DFT results

Task: estimate the transition-state theory with Eckart tunneling on r²SCAN-D4//ωB97X-D3(BJ) result for the gas-phase ligand exchange SnH2(CH3)2 + BH3 → SnH3(CH3) + BH2CH3 (remark: not checked against measurements).
Answer: log₁₀[k_∞(100 °C)/(cm³ molec⁻¹ s⁻¹)] -16.2, log₁₀[k_∞(200 °C)/(cm³ molec⁻¹ s⁻¹)] -15.6, log₁₀[k_∞(300 °C)/(cm³ molec⁻¹ s⁻¹)] -15.1 and log₁₀[k_∞(400 °C)/(cm³ molec⁻¹ s⁻¹)] -14.8

Q: What does DD-r²SCAN give for the vacancy-vacancy pair (V_Hf–V_O) in monoclinic HfO2 (P21/c) (3-fold Hf-coordinated O site, mean distance 2.08 Å, total magnetic moment 0 μB for q = -2 and 1 μB for q = -3, metastable configuration for q = -2) (remark: the host also self-traps holes; such values missed their lab check)?
A: The FWHM at 0 K of the luminescence from hole capture by a centre of charge -3 is 0.52 eV.